Task: estimate the ωB97M-V/SMD//B3LYP-D4 with no outer waters result for the water-solvated [Ca(HPO4)(H2O)7] complex (dodecahedral, singlet, ligand bound by 1 phosphoryl O, protonated at phosphoryl O; ligand, in any protonation state: phosphate).
Answer: Wiberg bond order from Ca to the ligand's phosphoryl O 0.06, lowest Ca–O(H2O) WBI 0.04 and maximum Ca–OH₂ Wiberg bond index 0.06